{"formula": "CaMnNiP2", "sg": "I-4m2", "case": "(100) surface, 3.8 Å film", "xc": "PBEsol+SOC", "work function [eV]": 3.47}
{"formula": "L12 AuCu3", "case": "substitutional Co impurity at the Au site (Co_Au), 1 in 8", "xc": "r²SCAN+rVV10", "remark": "doubtful: it includes the strain energy of another functional's geometry", "substitution energy [eV]": 0.71}
{"formula": "HfZr5Ru4", "sg": "P4/mmm", "xc": "optB88-vdW", "density of states within about 0.2 eV of the Fermi level [states/eV per atom]": 0.556}
{"formula": "Sr4Cu3AgZn2", "sg": "Cm", "xc": "PBEsol", "longitudinal speed of sound in a polycrystal [km/s]": 3.394, "transverse speed of sound in a polycrystal [km/s]": 1.821, "elastic Debye temperature [K]": 209.4}
{"formula": "Ca4MgSe5", "sg": "R-3m", "case": "neutral vacancy on the Se sublattice (V_Se) (site 3 of 3), 40-atom cell, from the pure elements", "xc": "r2SCAN", "formation energy [eV]": 4.88}
{"formula": "YIr2O6", "case": "(11-20) film, about 10 Å thick (on the ordered crystal's own axes), with C for the outermost O", "xc": "r2SCAN", "density of states within about 0.2 eV of the Fermi level [states/eV per atom]": 0.394}
{"formula": "Rb2LiLuCl6", "sg": "Fm-3m", "case": "Se substituting for Cl, 16.7% Se", "xc": "r2SCAN", "net spin moment of the cell [μB]": 1}
{"formula": "MgHf4InN2", "sg": "P-6m2", "xc": "PBEsol", "volume [Å³ per atom]": 16.7}